DFT-PBEsol run on rhombohedral Al4As4InP [R3m] finished: formation energy per atom = -0.4 eV per atom
MS-B86bl run on tetragonal Al5Co4Pt [P4/mmm] (remark: doubtful: it includes the strain energy of another functional's geometry) finished: formation energy per atom = -0.7 eV per atom